Calculated properties

ordered Zr0.6Ti0.4O (space group C2/m, monoclinic) by r2SCAN meta-GGA → density 5.918 g/cm³, mean distance to the nearest neighbour 2.156 Å, lattice constant a 9.872 Å, lattice constant b 4.364 Å, lattice constant c 6.157 Å, β of the conventional cell 108.0 °
ordered CdSiSb0.5P0.5As (space group C2, monoclinic) by HSE06 hybrid DFT → density 4.922 g/cm³, mean distance to the nearest neighbour 2.402 Å, lattice constant a 12.40 Å, lattice constant b 5.956 Å, lattice constant c 5.987 Å, β of the conventional cell 117.1 °
Hg6ZnCd5Se4Te8 (space group Fmm2, orthorhombic) by r2SCAN meta-GGA → density 6.721 g/cm³, mean distance to the nearest neighbour 2.732 Å, lattice constant a 9.066 Å, lattice constant b 9.083 Å, lattice constant c 38.01 Å, mean distance from Zn to its 4 nearest neighbours 2.582 Å
Hf6InGaN (space group P3m1, trigonal) by r2SCAN meta-GGA → density 12.48 g/cm³, mean distance to the nearest neighbour 2.412 Å, lattice constant a 6.201 Å, lattice constant c 5.071 Å, mean distance from In to its 12 nearest neighbours 3.102 Å, mean distance from Ga to its 12 nearest neighbours 3.096 Å
ordered ScSbSe0.75S0.25 (space group I4mm, tetragonal) by r2SCAN meta-GGA → density 5.674 g/cm³, mean distance to the nearest neighbour 2.743 Å, lattice constant a 5.711 Å, lattice constant c 16.80 Å, mean distance from S to its 5 nearest neighbours 2.861 Å, mean distance from Se to its 5 nearest neighbours 2.883 Å
Zr4Pd3PtIn8 (space group I4/mmm, tetragonal) by r2SCAN meta-GGA → density 9.471 g/cm³, mean distance to the nearest neighbour 2.894 Å, lattice constant a 6.493 Å, lattice constant c 14.95 Å, mean distance from Pd to its 8 nearest neighbours 2.823 Å, mean distance from Pt to its 8 nearest neighbours 2.823 Å
Li2SiF6 (space group P321, trigonal) by HSE06 hybrid DFT → density 2.900 g/cm³, mean distance to the nearest neighbour 1.752 Å, lattice constant a 8.226 Å, lattice constant c 4.572 Å, mean distance from Si to its 6 nearest neighbours 1.691 Å; vs measured: density = 2.8 g/cm³ (hexagonal), a = 8.219, c = 4.558 Å (trigonal, X-ray diffraction)
Te2SeSO8 (space group Cm, monoclinic) by r2SCAN meta-GGA → density 4.490 g/cm³, mean distance to the nearest neighbour 1.718 Å, lattice constant a 13.03 Å, lattice constant b 6.660 Å, lattice constant c 4.435 Å, β of the conventional cell 108.2 °
Rb2TeBr3ClI2 (space group Cm, monoclinic) by r2SCAN meta-GGA → density 3.978 g/cm³, mean distance to the nearest neighbour 2.906 Å, lattice constant a 10.85 Å, lattice constant b 11.45 Å, lattice constant c 7.747 Å, β of the conventional cell 134.1 °
Ba4Zn6TlGaSn8 (space group I-42m, tetragonal) by r2SCAN meta-GGA → density 6.762 g/cm³, mean distance to the nearest neighbour 2.931 Å, lattice constant a 6.882 Å, lattice constant c 22.46 Å, mean distance from Ga to its 4 nearest neighbours 2.761 Å, mean distance from Tl to its 4 nearest neighbours 2.963 Å
ordered In0.6Ga0.2Al0.2As0.6Sb0.4 (space group Cm, monoclinic) by r2SCAN meta-GGA → density 5.264 g/cm³, mean distance to the nearest neighbour 2.591 Å, lattice constant a 35.50 Å, lattice constant b 4.318 Å, lattice constant c 7.504 Å, β of the conventional cell 93.96 °
ordered In0.25Al0.75As0.5P0.5 (space group Pmm2, orthorhombic) by r2SCAN meta-GGA → density 3.703 g/cm³, mean distance to the nearest neighbour 2.421 Å, lattice constant a 4.017 Å, lattice constant b 8.019 Å, lattice constant c 5.674 Å, mean distance from As to its 4 nearest neighbours 2.485 Å
Ta3NbZn4 (space group I4mm) by r2SCAN meta-GGA → density 11.21 g/cm³, mean distance to the nearest neighbour 2.756 Å, lattice constant a 4.829 Å, lattice constant c 11.40 Å, mean distance from Ta to its 10 nearest neighbours 2.808 Å, mean distance from Nb to its 10 nearest neighbours 2.812 Å
Ti8CuNi2Pt (space group I4/mmm, tetragonal) by r2SCAN meta-GGA → density 6.993 g/cm³, mean distance to the nearest neighbour 2.656 Å, lattice constant a 4.260 Å, lattice constant c 19.86 Å, mean distance from Pt to its 8 nearest neighbours 2.702 Å, mean distance from Cu to its 8 nearest neighbours 2.702 Å
AlPtNi12Cu2 (space group I4/mmm, tetragonal) by r2SCAN meta-GGA → density 9.883 g/cm³, mean distance to the nearest neighbour 2.474 Å, lattice constant a 5.019 Å, lattice constant c 14.05 Å, mean distance from Pt to its 12 nearest neighbours 2.524 Å, mean distance from Al to its 12 nearest neighbours 2.510 Å
Fe4Pd3Ni (space group I4/mmm) by GGA-PBEsol → density 9.880 g/cm³, mean distance to the nearest neighbour 2.588 Å, mean distance from Fe to its 12 nearest neighbours 2.614 Å
RbAgCl3 (space group C2/c, monoclinic) by r2SCAN meta-GGA → density 3.345 g/cm³, mean distance to the nearest neighbour 2.553 Å, lattice constant a 16.05 Å, lattice constant b 4.390 Å, lattice constant c 9.966 Å, β of the conventional cell 122.0 °
Sc8SnBi3 (space group I4mm, tetragonal) by r2SCAN meta-GGA → density 6.279 g/cm³, mean distance to the nearest neighbour 3.009 Å, lattice constant a 6.067 Å, lattice constant c 15.88 Å, mean distance from Sn to its 9 nearest neighbours 3.056 Å, mean distance from Bi to its 9 nearest neighbours 3.085 Å
Cu2ZnGa2Se2S3 (space group Cm) by r2SCAN meta-GGA → density 4.858 g/cm³, mean distance to the nearest neighbour 2.316 Å, lattice constant a 19.90 Å, lattice constant b 3.824 Å, lattice constant c 5.475 Å, β of the conventional cell 105.9 °
Ba2MnCrP4O14 (space group P1, triclinic) by HSE06 hybrid DFT → density 4.094 g/cm³, mean distance to the nearest neighbour 1.675 Å, lattice constant a 5.406 Å, lattice constant b 7.413 Å, lattice constant c 7.605 Å, mean distance from Cr to its 4 nearest neighbours 2.061 Å
BaCaCuN (space group Cmcm) by r2SCAN meta-GGA → density 4.515 g/cm³, mean distance to the nearest neighbour 2.535 Å, lattice constant a 3.857 Å, lattice constant b 20.51 Å, lattice constant c 4.742 Å, mean distance from Ba to its 2 nearest neighbours 2.744 Å
LiAgSc2Se4 (space group I-4, tetragonal) by GGA-PBEsol → density 4.134 g/cm³, mean distance to the nearest neighbour 2.560 Å, lattice constant a 5.933 Å, lattice constant c 11.88 Å, mean distance from Sc to its 4 nearest neighbours 2.555 Å
Y4Cu4O4SeS3 (space group I4mm) by HSE06 hybrid DFT → density 5.659 g/cm³, mean distance to the nearest neighbour 2.318 Å, lattice constant a 5.418 Å, lattice constant c 16.97 Å, mean distance from Se to its 4 nearest neighbours 2.519 Å, mean distance from S to its 4 nearest neighbours 2.411 Å
CoRuPt2Ni3 (space group Imm2, orthorhombic) by r2SCAN meta-GGA → density 13.64 g/cm³, mean distance to the nearest neighbour 2.503 Å, lattice constant a 2.627 Å, lattice constant b 3.675 Å, lattice constant c 18.32 Å, mean distance from Pt to its 12 nearest neighbours 2.636 Å
WNbVCrC3 (space group Pm, monoclinic) by r2SCAN meta-GGA → density 9.340 g/cm³, mean distance to the nearest neighbour 2.058 Å, lattice constant a 5.150 Å, lattice constant b 2.973 Å, lattice constant c 9.815 Å, β of the conventional cell 100.3 °
In3Al3Se2Te4 (space group Cm, monoclinic) by HSE06+D3 → density 4.670 g/cm³, mean distance to the nearest neighbour 2.628 Å, lattice constant a 18.89 Å, lattice constant b 4.052 Å, lattice constant c 10.59 Å, β of the conventional cell 106.3 °
SrBiO3 (space group C2/m, monoclinic) by HSE06 hybrid DFT → density 7.365 g/cm³, mean distance to the nearest neighbour 2.205 Å, lattice constant a 10.35 Å, lattice constant b 6.044 Å, lattice constant c 6.042 Å, β of the conventional cell 124.7 °
Ti2Cu3NiAl2 (space group Pn-3m, cubic) by r2SCAN meta-GGA → density 6.301 g/cm³, mean distance to the nearest neighbour 2.575 Å, lattice constant a 5.947 Å, mean distance from Cu to its 8 nearest neighbours 2.575 Å, mean distance from Ni to its 8 nearest neighbours 2.575 Å
CuHg2BSeS3 (space group P1, triclinic) by r2SCAN meta-GGA → density 6.738 g/cm³, mean distance to the nearest neighbour 2.154 Å, mean distance from S to its nearest neighbour 1.929 Å, mean distance from Se to its nearest neighbour 2.121 Å
Ti4Mn2FePd (space group I-4m2) by GGA-PBEsol → density 7.282 g/cm³, mean distance to the nearest neighbour 2.556 Å, lattice constant a 5.933 Å, lattice constant c 12.02 Å, mean distance from Mn to its 8 nearest neighbours 2.556 Å, mean distance from Fe to its 8 nearest neighbours 2.585 Å
Sc4AgAuHgAl (space group C2/m) by r2SCAN meta-GGA → density 7.342 g/cm³, mean distance to the nearest neighbour 2.876 Å, lattice constant a 16.27 Å, lattice constant b 4.826 Å, lattice constant c 8.336 Å, β of the conventional cell 100.0 °
ordered Ba0.75Ca0.25S (space group Cmmm, orthorhombic) by HSE06 hybrid DFT → density 3.956 g/cm³, mean distance to the nearest neighbour 3.068 Å, lattice constant a 8.837 Å, lattice constant b 12.48 Å, lattice constant c 4.416 Å, mean distance from Ba to its 6 nearest neighbours 3.159 Å